When the reaction PH2C(CH3)3(g) → PHC(CH3)3* + H* (dissociative adsorption) at two bonded surface atoms (bare Si and bare Si) on Si(110) with H termination away from the reaction site (1.25 nm² surface cell) is calculated with HSE06-D3(BJ)//r2SCAN+rVV10 with a CCSD(T) cluster correction (remark: r2SCAN+rVV10 missed its lab check on barriers), the activation barrier from the adsorbed state is 0.95 eV, the E_TS − E(separated reactants) is -0.60 eV and the backward reaction barrier is 1.59 eV.

We ran rev-vdW-DF2//r2SCAN+rVV10 on the reaction C3H9OSi* + H2 → C3H10OSi + H* at a full inhibitor layer of (dimethylamino)trimethylsilane (bound by SiMe3(NMe2) + H* → SiC3H9* + C2H7N; 3.0 per nm²) on monoclinic ZrO2(-111), hydroxylated (4.5 bridging OH per nm²) (1.33 nm² supercell) (remark: r2SCAN+rVV10 missed its lab check on layers' densities and losses; a higher saddle may lie on the way; a lower path may exist) and found that its E_a from the adsorbed state is 1.18 eV and its energy of the transition state with respect to the separated reactants is 1.14 eV.